amorphous Si$_{3}$N$_{4}$ with 4.3×10¹⁴ cm⁻² NH$_{2}$ and 4.3×10¹⁴ cm⁻² NH, reaction N-H* + Hf(OiPr)4 → N-Hf(OiPr)3* + iPrOH (Hf(OiPr)4 = tetraisopropoxohafnium), 2.33 nm² cell | r2SCAN+rVV10 (remark: one patch of a glass that a learned potential made; the slab has a lower form) | Bader charge on the reacting N atom in the transition state -1.76 e | Bader charge on the reacting H atom in the transition state 0.56 e | Bader charge on the reacting Hf atom in the transition state 2.67 e | Bader charge on the reacting O atom in the transition state -1.23 e